DFT results

| crystal | system | functional | remark | result |
|---|---|---|---|---|
| the aqueous equilibrium [Y(H2O)8]³⁺ + C2H4NO2⁻ ⇌ [Y(C2H4NO2)(H2O)6]²⁺ + 2 H2O | ligand, in any protonation state: glycinate | r2SCAN-D4/SMD//B3LYP-D4 with no outer waters | the same calculation in ωB97M-V/SMD missed its lab check; the method's mean absolute error on like measurements is 8.8 log units | log10 of the binding constant at 25 °C 10.1 |
| aqueous-phase complexation of [SiF5(H2O)]⁻ with F⁻ yielding [SiF6]²⁻ and H2O | - | PBE0-D3(BJ)/SMD//B3LYP-D4 with 12 explicit outer waters | the same calculation in ωB97M-V/SMD missed its lab check; the method's mean absolute error on like measurements is 2.2 log units | log10 of the binding constant at 25 °C 0.0 |
| formation of [Fe(C3H3NS)(H2O)5]³⁺ from [Fe(H2O)6]³⁺ and C3H3NS in water with loss of H2O | ligand, in any protonation state: thiazole | r2SCAN-D4/SMD//B3LYP-D4 with 12 explicit outer waters | the same calculation in ωB97M-V/SMD missed its lab check; the method's mean absolute error on like measurements is 1.9 log units | log10 of the binding constant at 25 °C 1.3 |
| aqueous-phase ligand exchange [Co(C2O4)(H2O)4] + C2O4²⁻ → [Co(C2O4)2(H2O)2]²⁻ + 2 H2O | ligand, in any protonation state: oxalate | ωB97M-V/SMD//B3LYP-D4 with 12 explicit outer waters | this method missed its lab check; the method's mean absolute error on like measurements is 1.8 log units | log10 of the binding constant at 25 °C 2.6; standard Gibbs energy of reaction at 25 °C -14.9 kJ/mol |
| the aqueous equilibrium [Mg(H2O)6]²⁺ + C6H5O7³⁻ ⇌ [Mg(C6H5O7)(H2O)3]⁻ + 3 H2O | ligand, in any protonation state: citrate | ωB97M-V/C-PCM//B3LYP-D4 with no outer waters | the same calculation in ωB97M-V/SMD missed its lab check | log10 of the binding constant at 25 °C 25.7 |
| binding of the NO3⁻ anion to [Pb(H2O)6]²⁺ yielding [Pb(NO3)(H2O)4]⁺ + 2 H2O in water | ligand, in any protonation state: nitrate | ωB97M-V/SMD//B3LYP-D4 with no outer waters | this method missed its lab check; the method's mean absolute error on like measurements is 8.1 log units | log10 of the binding constant at 25 °C 1.1; standard Gibbs energy of reaction at 25 °C -6.1 kJ/mol |
| aqueous equilibrium [Ga(H2O)6]³⁺ + C10H12N2O8⁴⁻ ⇌ [Ga(C10H12N2O8)]⁻ + 6 H2O | ligand, in any protonation state: ethylenediaminetetraacetate | LC-ωPBE-D3(BJ)/SMD//B3LYP-D4 with no outer waters | the same calculation in ωB97M-V/SMD missed its lab check; the method's mean absolute error on like measurements is 8.8 log units | log10 of the binding constant at 25 °C 75.5 |
| aqueous-phase complexation of [VOF3(H2O)]⁻ with F⁻ yielding [VOF4]²⁻ and H2O | - | LC-ωPBE-D3(BJ)/SMD//B3LYP-D4 with no outer waters | the same calculation in ωB97M-V/SMD missed its lab check; the method's mean absolute error on like measurements is 8.8 log units | log10 of the binding constant at 25 °C 10.8 |
| the aqueous equilibrium [Cu(H2O)4]⁺ + C3H6NO3⁻ ⇌ [Cu(C3H6NO3)(H2O)2] + 2 H2O | ligand, in any protonation state: L-serinate | ωB97M-V/C-PCM//B3LYP-D4 with no outer waters | the same calculation in ωB97M-V/SMD missed its lab check; a structure keeps a stray imaginary mode | log10 of the binding constant at 25 °C 10.4 |
| ligand exchange reaction [Zn(H2O)6]²⁺ + C3H3NS → [Zn(C3H3NS)(H2O)5]²⁺ + H2O in water | ligand, in any protonation state: thiazole | ωB97M-V/SMD//B3LYP-D4 with 12 explicit outer waters plus a DLPNO-CCSD(T) correction found without them | the same calculation in ωB97M-V/SMD missed its lab check; the method's mean absolute error on like measurements is 2.3 log units | log10 of the binding constant at 25 °C 3.8 |
| the aqueous equilibrium [Ga(H2O)6]³⁺ + C3H5O3⁻ ⇌ [Ga(C3H5O3)(H2O)4]²⁺ + 2 H2O | ligand, in any protonation state: L-lactate | ωB97M-V/SMD//B3LYP-D4 with 12 explicit outer waters | this method missed its lab check; the method's mean absolute error on like measurements is 1.8 log units | log10 of the binding constant at 25 °C 6.7; standard Gibbs energy of reaction at 25 °C -38.4 kJ/mol |
| binding of the C3H3N2⁻ anion to [Mn(H2O)6]²⁺ yielding [Mn(C3H4N2)(OH)(H2O)4]⁺ + H2O in water | ligand, in any protonation state: imidazole | ωB97M-V/SMD//B3LYP-D4 with 12 explicit outer waters | this method missed its lab check; the method's mean absolute error on like measurements is 1.8 log units | log10 of the binding constant at 25 °C 9.9; standard Gibbs energy of reaction at 25 °C -56.3 kJ/mol |